DFT results

At the r2SCAN meta-GGA level, Ir4Fe3 [I4/mmm, No. 139] shows a C11 of 449 GPa, a C12 of 133 GPa, a C13 of 213 GPa, a C33 of 294 GPa, a C44 of 149 GPa and a C66 of 109 GPa. At the r2SCAN+U level, Ba3Co2O8 [R-3m] shows an electric field gradient V_zz at Co of 3.44 ×10²¹ V/m², a quadrupole asymmetry parameter for cobalt of 0.00, a size of the Co NMR quadrupolar coupling C_Q of 34.9 MHz and a frequency of the uppermost Co NQR line of 7.48 MHz. According to r2SCAN meta-GGA, Ga3Au2Ca2 [C2/m, No. 12] (remark: metallic, and in good metals electrons carry most of the heat) has a ratio of bulk to shear moduli (K/G) of 2.29, a longitudinal wave speed c_L of 3.75 km s⁻¹, a transverse speed of sound of 1.97 km s⁻¹, a v_m of 2.20 km s⁻¹, a Θ_D of 240 K and a minimum lattice thermal conductivity κ_min of 0.57 W/(m·K). According to r2SCAN meta-GGA, Al3Ni12Ti [P4/mmm, No. 123] has a number of electrons in occupied 3d states per Ti atom of 3.0, a Ti 3d-band center vs. E_F (occupied states) of -2.77 eV, a number of electrons in occupied 3d states per Ni atom of 8.9, a Ni 3d-band center vs. E_F (occupied states) of -2.09 eV, a number of electrons in occupied 3p states per Al atom of 2.4 and an Al 3p-band center vs. E_F (occupied states) of -4.36 eV.